compound & symmetry & theory & remark & mixing energy relative to PtSSe and ZrSSe in the P3m1 structure [meV per atom] \\
\hline
trigonal Zr3PtS4Se4 & P3m1 & r²SCAN+D3(BJ) & doubtful: the cell and its end members may not have kept one structure & 81.41 \\
ZrPtS2Se2 & Pm & BEEF-vdW & doubtful: the cell and its end members may not have kept one structure & 61.67 \\